Computed values

| Crystal | Space group | Case | Functional | Remark | Result |
|---|---|---|---|---|---|
| ZrSnSSe3 | - | atomically thin sheet | DFT-HSE06 | - | electron affinity χ 5.9 eV |
| CdPb2Sn3Te5Se | Cm, monoclinic | - | PET-MAD-S 1.6 (machine-learned potential) | without LO-TO splitting | highest phonon wavenumber at q = 0 (without LO–TO splitting) 136 cm-1 |
| ScPb2TaO6 | P4/mmm, tetragonal | at 4 gigapascals | DFT-r2SCAN | - | relative change in volume ΔV/V0 -2.162 % |
| EuMgAl3 | I-4m2, tetragonal | - | DFT-r2SCAN | - | electronic DOS in a window of about ±0.2 eV centered on the Fermi energy 0.649 states/eV per atom; electron spin polarization in an energy window around EF 61.68 %; modulus of rigidity (Hill average) 42.12 GPa; isotropic Young's modulus in the Voigt–Reuss–Hill (VRH) scheme 100.9 GPa; elastic constant C11 94.57 GPa; elastic constant C12 33.83 GPa |
| Fe3PtNi4 | Pmmm, orthorhombic | +0.5% axial strain in the [100] direction | DFT-PBEsol | - | maximum distance from Ni to its first-shell neighbors 2.577 angstrom; average lateral strain -0.142 % |
| AgPAsN | I212121 | - | DFT-r2SCAN | - | electronic DOS in a window of about ±0.2 eV centered on the Fermi energy 0.044 states/eV per atom |
| FeCo4Pt6Mn | Pmm2, orthorhombic | - | vdW-DF2 | - | electronic DOS in a window of about ±0.4 eV centered on the Fermi energy 1.162 states/eV per atom; electron spin polarization in an energy window around EF -30.03 %; highest spin moment of any atom 3.166 μB |
| skippenite (Bi2Se2Te) | R-3m | - | rVV10 | - | K0 38 GPa |